First-principles data

Task: estimate the B3LYP-D4/C-PCM result for the aqueous reaction Si(OH)<sub>3</sub>-NHSiH<sub>3</sub> + NH<sub>2</sub>O⁻ (Si–N scission, SiN_x cluster model) (3 additional explicit H₂O, etchant at 1 mol L⁻¹, associative reaction path) (remark: this method missed its lab check; ωB97M-V's Si-N barriers are far below those from measured etch rates).
Answer: free-energy increase ΔG at 25 °C between the two states identified by ωB97M-V as setting the barrier 75.8 kJ mol⁻¹

Task: estimate the optB88-vdW on rev-vdW-DF2 geometries result for an ordered monolayer of the carboxylic acid C12H24O2 (R-COOH → RCOO* + ½ H2, R = undecyl) on bare Mo(110) (4.77 molecules per nm², 1 per cell) (remark: not checked against measurements; noisy by about 0.05 eV).
Answer: bare-surface work function Φ<sub>0</sub> 4.85 eV

Task: estimate the harmonic transition-state theory on rev-vdW-DF2 result for the surface reaction Al(N(CH<sub>3</sub>)<sub>2</sub>)2Cl(ads) → Al(N(CH<sub>3</sub>)<sub>2</sub>)2(ads) + Cl(ads) on Al<sub>3</sub>Sc(111) with mixed Al/Sc termination (remark: this method missed its lab check on barriers).
Answer: log10 k<sub>f</sub>(200 °C) in s⁻¹ 9.4, log10 k<sub>f</sub>(300 °C) in s⁻¹ 10.2, log10 k<sub>f</sub>(400 °C) in s⁻¹ 10.8, lg(k<sub>rev</sub>/s⁻¹) at 300 °C, site-normalised, unit coverages 8.8 and log10 of the probability of reaction per surface impingement from the gas at 300 °C 0.0

Task: estimate the ωB97M-V//r2SCAN+rVV10 result for the reaction Ga* + 3 F* + 2 SiCl4(g) → Ga vacancy + GaFCl2(g) + 2 SiFCl3(g) at a top Ga atom (originally bonded to 6 F) on sixfold-coordinated site on GaF<sub>3</sub>(01-12) (2.01 nm² supercell) (remark: r2SCAN+rVV10 missed its lab check on which materials etch).
Answer: overall reaction energy, normalised to the number of atoms removed 2.52 eV

Q: What does ωB97X-D3(BJ) give for gaseous Hf(NMe2)⁺ (singlet, cation of: (dimethylamido)hafnium)?
A: The Hf–N separation is 1.903 Å.

Task: estimate the RPBE on r2SCAN geometries result for P on Ta's site in amorphous Ta4N5 (mean over sites) (remark: not checked against measurements; a learned potential made the glass; some hops differ from the host atom's; only 2 sites gave a value; sites were chosen for an easy hop of the host's atom).
Answer: solute–vacancy binding energy for an adjacent Ta vacancy (positive = attraction) 0.52 eV and vacancy-hop activation energy relative to Ta self-diffusion (migration barrier difference minus binding energy) -0.54 eV

Task: estimate the r2SCAN-D4//ωB97X-D3(BJ) result for the product complex of the gas-phase protolysis Rh(cod)Cp + CH3OH → Rh(CH3O)(cod) + CpH (singlet; cod: 1,5-cyclooctadiene) (remark: not checked against measurements).
Answer: H<sub>rel</sub> (298 K, separated reactants as zero) 68.3 kJ mol⁻¹

Task: estimate the r²SCAN result for Pd on La's site in hexagonal La2O3 (P-3m1).
Answer: nearest-neighbour Pd–O distance, charge state +2 1.97 Å, Pd dopant offset from the lattice site at q = +2 0.86 Å, nearest-neighbour Pd–O distance, charge state +1 2.10 Å, Pd dopant offset from the lattice site at q = +1 0.30 Å, nearest-neighbour Pd–O distance, charge state -1 2.01 Å and Pd dopant offset from the lattice site at q = -1 1.13 Å

Q: What does r²SCAN give for an O atom (bonded to 1 In and 2 Zn; 3.65 Å from the defect) at an O vacancy (charge +2; the missing O was bonded to 2 In, 1 Ga and 1 Zn; nearest metals In at 2.0 Å, Zn at 2.2 Å, Ga at 2.3 Å, In at 2.7 Å and Zn at 3.3 Å) in amorphous 1:3:6 indium-gallium-zinc oxide (remark: such values missed their lab check; a learned potential made the glass; includes a lasting rearrangement of the glass)?
A: The nuclear quadrupole coupling constant C_Q of ¹⁷O is 4.52 MHz and the EFG asymmetry parameter η is 0.82.

Q: What does transition-state theory on r2SCAN+rVV10 give for the reaction HfCp(NMe2)3 → Hf(C5H5)(NMe2)2* + NMe2* (HfCp(NMe2)3 = (cyclopentadienyl)tris(dimethylamido)hafnium) at a full inhibitor layer of bis(dimethylamino)dimethylsilane (bound by SiMe2(NMe2)2 → SiC6H17N2* + ½ H2; 1.9 per nm²) on bare ruthenium(0001) (in-plane cell area 1.57 nm², pressure of the gas 10 Pa) (remark: not checked against measurements; a product has no bond to the surface, and might desorb; an unconfirmed saddle; the inhibitors move aside, over an unknown barrier; the product can fall back, so it assumes a further step that takes 1 s; with estimated vibrations)?
A: The log₁₀ of the net reaction rate per surface site (s⁻¹) at 150 °C, side reactions ignored is -31.3, the log₁₀ of the net reaction rate per surface site (s⁻¹) at 250 °C, side reactions ignored is -27.1 and the log₁₀ of the net reaction rate per surface site (s⁻¹) at 350 °C, side reactions ignored is -25.8.

Q: What does HSE06 give for Vac<sub>Ga</sub>–Ge<sub>Ga</sub> in wurtzite GaN (P6<sub>3</sub>mc) (charge 0, spin 1, about C1 symmetry, nucleus: Ga with 4 N at 1.92 to 1.95 Å, 1.93 Å from the atom with the most spin) (remark: the isotropic part lacks core polarization)?
A: The gallium-69 hyperfine parameter along the principal axis of weakest coupling is -45.1 MHz, the intermediate-magnitude principal value of the ⁶⁹Ga hyperfine tensor is -48.9 MHz and the ⁶⁹Ga principal hyperfine coupling constant (largest in magnitude) is -50.4 MHz.

Task: estimate the HSE06-D3(BJ)//r2SCAN+rVV10 result for an inhibitor layer of aniline (bound by aniline + OH* → C6H6N* + H2O) on amorphous HfO2 with 6.7 OH per nm² (1.19 nm² cell) (remark: r2SCAN+rVV10 missed its lab check on layers' densities and losses; one patch of a glass that a learned potential made; the full layer is unfavourable at 200 °C and 100 Pa).
Answer: saturation uptake per unit area, until sites run out or further molecules gain over 0.6 eV less than the first 4.2 molecules per nm²

Q: What does ωB97X-D3(BJ) give for gaseous SiCl2(NiPr2)⁺ (singlet, cation of: dichloro(diisopropylamido)silicon)?
A: The energy of zero-point vibrations is 5.507 eV.

Task: estimate the RPBE//rev-vdW-DF2 result for the transfer of one CH<sub>3</sub>CH(CH<sub>2</sub>)CH<sub>3</sub> ligand from adsorbed Al(CH<sub>3</sub>CH(CH<sub>2</sub>)CH<sub>3</sub>)2F to the Al/Co-terminated CoAl(110) surface to leave adsorbed Al(CH<sub>3</sub>CH(CH<sub>2</sub>)CH<sub>3</sub>)F (remark: an earlier saddle may be higher; no saddle was found on the path; the top lies below the separated reactants or products).
Answer: forward barrier on the proposed reaction coordinate, measured from the adsorbed reactant -0.09 eV and highest energy on the proposed pathway, relative to the vapor-phase reactant -0.23 eV

Task: estimate the RPBE//rev-vdW-DF2 result for SiIOH* dissociation to OH* + SiI* on Si-terminated WSi<sub>2</sub>(112) (tetragonal phase) (remark: not checked against measurements).
Answer: ΔE<sub>rxn</sub> (species adsorbed separately) -0.37 eV

Task: estimate the r²SCAN result for an O atom (bonded to 1 In, 2 Ga and 1 Zn; 3.41 Å from the defect) at interstitial H (charge +1; as a hydroxyl; nearest metals Zn at 2.5 Å, Ga at 2.5 Å, In at 2.6 Å, In at 2.8 Å and In at 2.9 Å) in amorphous 3:1:2 indium-gallium-zinc oxide (remark: not checked against measurements; a learned potential made the glass; without the cell's charged background, about 0.2 eV higher per unit of positive charge; with the core hole its sign may differ).
Answer: initial-state contribution to the O 1s binding energy shift from the average over O atoms in the defect-free film 0.54 eV and initial-state oxygen 1s core-electron binding energy minus that of the same atom without the defect 0.13 eV

Q: What does PBEsol give for Pca21-phase ZrO<sub>2</sub> doped with 3.12% Al and 3.12% Ga (cation-site basis) and containing 1.56% compensating O vacancies (O-site basis) (fully relaxed, one Zr<sub>30</sub>AlGaO<sub>63</sub> SQS, uniform shift-across (SA) switching path through Pbcm, O passing through the cation planes) (remark: the same calculation in r2SCAN+rVV10 missed its lab check; real films switch at far lower fields)?
A: The forward intrinsic coercive field (maximum-slope estimate from the switching path) is 15.1 MV/cm and the intrinsic coercive field for backward switching, from the steepest slope of the energy path is 13.1 MV/cm.

Task: estimate the r²SCAN result for monoclinic Ga<sub>2</sub>O<sub>3</sub> (C2/m) (isostructural with β-Ga2O3, a > c > b, 104° between a and c, [10-1] tensile strain under uniaxial stress conditions) (remark: this method missed its lab check; in r2SCAN an instability sets in before the peak).
Answer: ideal strength in tension (first peak of the true stress vs. strain curve) 15.5 GPa and ratio of theoretical strength to Young's modulus (σ<sub>th</sub>/E) 0.074

Task: estimate the r2SCAN+rVV10 result for HF adsorbed on hydroxylated anatase TiO2(001), with 4.7 terminal OH per nm² (coverage 0.78 per nm², intact) (remark: the real surface's reconstruction is left out; at best metastable, as a reacted form is lower in r2SCAN+rVV10).
Answer: adsorption-induced deformation energy of the surface 0.14 eV, adsorbate distortion energy 0.09 eV, adsorbate-slab interaction energy, excluding deformation energies -0.92 eV, ΔE<sub>c</sub>,nl on adsorption (nonlocal dispersion term) -0.05 eV, ΔZPE of adsorption 0.08 eV and top harmonic vibrational wavenumber of the adsorbate 2880 cm^-1

Task: estimate the HSE06 on r2SCAN geometries result for a Ga atom (bonded to 4 O; 3.84 Å from the defect) at an O vacancy (charge +2; the missing O was bonded to 2 Ga and 1 Zn; nearest metals Zn at 1.9 Å, Ga at 2.1 Å, Ga at 2.7 Å, In at 3.6 Å and Ga at 3.8 Å) in non-crystalline InGaZnO<sub>4</sub> (remark: such values missed their lab check; a learned potential made the glass; includes a lasting rearrangement of the glass).
Answer: nuclear quadrupole coupling constant C_Q of ⁷¹Ga 13.6 MHz

Q: What does LAK on r2SCAN geometries give for an In atom (with a share of the trapped electrons; neighbours O at 2.15, 2.18, 2.19, 2.22 and 2.33 Å; nearest metal Ga at 3.06 Å; 2.11 Å from the defect) at an O vacancy (charge 0; the missing O was bonded to 2 In and 2 Zn; nearest metals Zn at 1.6 Å, Zn at 1.9 Å, In at 2.1 Å, In at 2.5 Å and Ga at 3.4 Å) in amorphous 2:1:1 indium-gallium-zinc oxide (remark: such values missed their lab check, which had only other elements; a learned potential made the glass; the sign means little, as η is near 1)?
A: The ¹¹⁵In quadrupolar coupling constant C_Q is 175 MHz and the EFG asymmetry parameter η is 0.95.

Q: What does LAK give for tetragonal Ta<sub>2</sub>CrB<sub>2</sub> (P4/mbm) (at the r2SCAN equilibrium geometry)?
A: The Sharvin conductance per unit area through the (001) plane is 0.279 ×10¹⁵ S/m², the Sharvin conductance per unit area through the (100) plane is 0.228 ×10¹⁵ S/m², the Sharvin conductance per unit area through the (110) plane is 0.231 ×10¹⁵ S/m², the Sharvin conductance per unit area through the (101) plane is 0.278 ×10¹⁵ S/m² and the Sharvin conductance per unit area through the (111) plane is 0.275 ×10¹⁵ S/m².

Task: estimate the HSE06 result for vacant O site in a stack of non-crystalline SiO<sub>2</sub> between TiN(001) contacts with 1.7×10¹⁴ more O atoms per cm² (distance to the outermost electrode plane 3.9 Å, interface 1, in am-SiO<sub>2</sub>, coordination 2 Si, sheet density 8.6×10¹³ cm⁻²) (remark: one site in one model; only its sign was checked against measurements).
Answer: shift in electron barrier height (positive if the EWF increases) -0.04 eV

Task: estimate the r2SCAN with HSE06 band edges result for the Ge<sub>Si</sub> defect in α-Si<sub>3</sub>N<sub>4</sub> (P31c) (substitutional on Wyckoff site 6c, surrounded by 4 nitrogen atoms at a mean 1.74 Å, atoms taken from and returned to the pure elements) (remark: not checked against measurements).
Answer: energy of defect formation with the Fermi level at the gap centre 2.66 eV and favoured charge state with the Fermi energy at the middle of the band gap 0.00 e

Task: estimate the optB88-vdW//rev-vdW-DF2 result for the elementary step CO<sub>2</sub>* → CO* + O* on the Si-terminated (011) surface of MnP-type RhSi (axes b < a < c) (remark: not checked against measurements).
Answer: ΔE<sub>rxn</sub> (species adsorbed separately) 0.31 eV

Task: estimate the ωB97M-V//ωB97X-D3(BJ) result for gaseous GaCl3(AsH3) (name: (arsine)trichlorogallium).
Answer: ΔE for relaxation of the anion from the neutral geometry to a weakly bound fragment complex -1.41 eV

Q: What does harmonic transition-state theory on optB88-vdW//rev-vdW-DF2 give for the bond scission of adsorbed WO<sub>2</sub> that gives WO* and O* on tungsten (110) (remark: the same calculation in rev-vdW-DF2 missed its lab check on barriers)?
A: The log10 k<sub>f</sub>(200 °C) in s⁻¹ is 3.0, the log10 k<sub>f</sub>(300 °C) in s⁻¹ is 4.7, the log10 k<sub>f</sub>(400 °C) in s⁻¹ is 6.0, the lg(k<sub>rev</sub>/s⁻¹) at 300 °C, site-normalised, unit coverages is 6.9 and the log10 of the probability of reaction per surface impingement from the gas at 300 °C is 0.0.

Task: estimate the PBEsol result for polar orthorhombic (Pca21) ZrO2 with Sb on 12.5% of the cation sites and compensating vacancies on 3.12% of the O sites (stress-free, one quasi-random Zr28Sb4O62 cell) (remark: not checked against measurements; uncertain, as one strain is very soft).
Answer: Hill bulk modulus, B<sub>H</sub> 162 GPa and shear modulus (Voigt–Reuss–Hill average) 76 GPa

Task: estimate the r2SCAN ΔSCF on HSE06 geometries result for an O atom (bonded to 1 H at 0.98 Å and 3 In at 2.11 to 2.34 Å; bonded to the added H; 2.3 Å into the amorphous In2O3 from the interface) at an O vacancy with added NH (charge +4; 1.3 Å into the amorphous In2O3 from the interface) in a stack of amorphous HfO<sub>2</sub>/amorphous In<sub>2</sub>O<sub>3</sub> heterostructure (remark: atoms' shifts narrowly missed their lab check; one small model of the interface; includes a wider rearrangement of the stack; atoms move off their sites; the passivant doesn't stay bonded at the defect).
Answer: O 1s BE shift (reference: mean peak position inside the amorphous In<sub>2</sub>O<sub>3</sub>, defect absent) 2.22 eV

Task: estimate the TASK result for interstitial O near the interface of HfO2/SiO2 on Si(001) (3.5 Å into the Si from interface 1, the upper (001) face of Si against SiO2, bonded to 2 Si at charge 0) (remark: one site in one model; shallow levels aren't counted).
Answer: equilibrium charge state for any Fermi level position in the Si gap 0.00 e

Q: What does PBEsol give for Chevrel-phase YMo<sub>6</sub>S<sub>8</sub> (R-3) (at the r2SCAN equilibrium geometry)?
A: The ⟨v<sub>F</sub>⟩ is 2.09 ×10⁵ m/s.

Task: estimate the HSE06 result for the Ru<sub>Al</sub> defect in zinc blende AlSb (remark: a charge may not be stable).
Answer: zero-phonon energy for hole capture at a centre of charge -1 1.08 eV, reorganisation energy λ for hole capture by a centre of charge -1 0.18 eV, avg. phonon energy (h⁺ capture at q = -1) 27 meV, lower bound on the HR factor for hole capture at charge -1 6.6, classical energy barrier for hole capture by multiphonon emission at charge -1 1.16 eV and PL band maximum ħω_max for radiative capture of a VBM hole in charge state -1 0.90 eV